Simulation summary

At the the Boltzmann equation for a metal (on r2SCAN's electron-phonon coupling, with PBEsol's spin-orbit correction) level, HfTa2C3 (space group P-3m1) (spin-orbit: if heavy) shows a phonon-limited resistivity at 300 K of 21.45 μΩ cm, a phonon-limited resistivity at 300 K along the best direction in r2SCAN, with any correction for spin-orbit coupling of 21.25 μΩ cm, a ratio of the highest to the lowest resistivity by direction in r2SCAN, with any correction for spin-orbit coupling of 1.03, a mean free path of electrons at 300 K in r2SCAN, with any correction for spin-orbit coupling of 5.3 nm, a Drude lifetime of the electrons at 300 K in r2SCAN, with any correction for spin-orbit coupling of 6.0 fs and a resistivity at 300 K of a square wire 8 nm wide in r2SCAN, with any correction for spin-orbit coupling of 34.5 μΩ cm.